Computed values

- In5AlP4Sb2 in P3m1: r2SCAN+SOC average volume per atom 28 Å³/atom
- CoMn5 in #47: r2SCAN electronic density of states near the Fermi level (within about 0.2 eV) 0.924 states/eV per atom
- Cu3Rh5 in #65, fixed Pt5Cu3 cell: PBEsol electronic density of states near the Fermi level (within about 0.2 eV) 1.575 states/eV per atom, isotropic shear modulus μ (Hill approximation) 67.00 GPa, aggregate Young's modulus Y (VRH) 177.0 GPa, Poisson's ratio (Voigt–Reuss–Hill average) 0.321, polycrystalline longitudinal sound velocity 4.886 km s⁻¹, speed of sound (shear waves, polycrystal) 2.509 km s⁻¹
- AgNbO4Zn in #82: RPA@r2SCAN formation energy per atom -1.8 eV atom⁻¹
- Pt9LiAg2 in P-3m1, +0.8% biaxial strain in the (0001) plane: r2SCAN electronic density of states near the Fermi level (within about 0.4 eV) 0.745 states/eV per atom, total energy per atom referenced to zero strain 1.888 meV atom⁻¹, direction-averaged in-plane stress σip (positive for tension) 2.571 GPa
- In2Al6AsPSb6 in Cm, -1.5% biaxial strain in the (001) plane: r2SCAN total energy per atom referenced to zero strain 5.085 meV atom⁻¹, direction-averaged in-plane stress σip (positive for tension) -1.925 GPa
- SZr3 in #182: r2SCAN formation energy per atom -0.9 eV atom⁻¹
- tristrontium aluminate in #139, biaxially strained by -1.2% in the (100) plane: SevenNet-0 (machine-learned potential) average volume per atom 13 Å³/atom
- Fe5Ga4Mn in #123: PBEsol speed of sound (shear waves, polycrystal) 3.285 km s⁻¹, elastic-constant Debye temperature TD 485.4 K
- In2O6PbSn in #148, 1.5 GPa: HSE06 calculated direct band gap 3.125 eV
- Ba2LaO6Ta in #148, uniaxially strained by +1.5% along [1-100]: rSCAN (remark: doubtful: the cells may differ in a second way, such as a distortion that only some of them made, so their differences needn't come from the stated change) calculated energy band gap 4.1 eV
- Al2InN4Y in #156, +3% (0001) biaxial strain, out-of-plane dimension fixed: AK13 direction-averaged optical dielectric constant 5.364, orientationally averaged refractive index in the long-wavelength limit 2.316
- MoIrNi in P21/m, -1% biaxial strain in the (001) plane: r2SCAN electronic density of states near the Fermi level (within about 0.2 eV) 0.722 states/eV per atom, total energy per atom referenced to zero strain 3.516 meV atom⁻¹, direction-averaged in-plane stress σip (positive for tension) -4.266 GPa
- Bi4SSeTe4 in #10, uniaxially strained by -1.5% along [010]: HSE06+D3 length of lattice vector a 7.410 Å, b-axis lattice constant 4.198 Å, length of lattice vector c 10.57 Å, ρ_calc 7.587 g/cm^3, mean nearest-neighbour distance 3.014 Å, shortest Bi–X distance (X in the first shell) 3.000 Å
- Hg2STe4Zn3 in #160: Stillinger-Weber (force field) isotropic shear modulus μ (Hill approximation) 17.35 GPa, aggregate Young's modulus Y (VRH) 46.85 GPa, elastic stiffness c11 71.14 GPa, elastic stiffness c12 39.74 GPa, elastic stiffness c13 40.16 GPa, elastic stiffness c33 89.41 GPa
- BaO5RhSr2 in #71: LDA (remark: doubtful: the average over energy may be far from the value at the Fermi level itself, and can even change the other way) electronic density of states near the Fermi level (within about 0.2 eV) 0.449 states/eV per atom